Calculated properties

PET-OMat-S (machine-learned potential) gives a neutral vacant C site (site 3 of 3) in Zr8C3N5 [P1, triclinic] (32-atom supercell, elemental reference states) a formation energy of 1.46 eV.
PBE+D3(BJ) gives neutral S on the Se site in SeS2 [C2, monoclinic] (24-atom simulation cell, Se-rich chemical potentials) a formation energy of -0.04 eV.
GGA-PBE gives a neutral Cr vacancy (site 3 of 3) in Cr2S3 [R-3] (30-atom cell, Cr-rich) (remark: doubtful: it includes the strain energy of another functional's geometry) a formation energy of 3.41 eV.
GGA-PBE gives neutral Ge on the N site (site 2 of 4) in ordered MgGe0.5Si0.5N2 [Pc, monoclinic] (32-atom supercell, elemental reference states) a formation energy of 5.73 eV.
SevenNet-0 (machine-learned potential) gives a neutral O interstitial in Sr2CuAsO6 [Fm-3m] (40-atom cell, from the pure elements) a formation energy of 3.36 eV.
GGA-PBE gives neutral Ge on the C site (site 2 of 5) in GeSi5C5Sn [P3m1, trigonal] (36-atom supercell, elemental reference states) (remark: doubtful: it includes the strain energy of another functional's geometry) a formation energy of 2.27 eV.
GGA-PBE predicts that a neutral Ni vacancy in Ni [Fm-3m] (27-atom cell, from the pure elements) has a formation energy of 1.54 eV. In experiments on Ni (Fm-3m), the vacancy formation energy is 1.65 eV (monovacancy, trapping model analysis, positron annihilation).
GGA-PBEsol gives a neutral vacant O site in tetragonal LaNbO4 (24-atom supercell, elemental reference states) a formation energy of 6.10 eV.